{"formula": "Ca3Zn2Ge4", "sg": "C2/m", "xc": "DFT-PBEsol", "V/N [Å3/atom]": 21}
{"formula": "Cd5SSe3Te", "sg": "R3m, no. 160", "xc": "DFT-PBEsol", "V/N [Å3/atom]": 29}
{"formula": "CeClSe", "sg": "P4/nmm, no. 129", "xc": "SevenNet-l3i5 (machine-learned potential)", "V/N [Å3/atom]": 25}
{"formula": "Fe2PtNi", "sg": "R-3m", "xc": "EAM (force field)", "V/N [Å3/atom]": 12}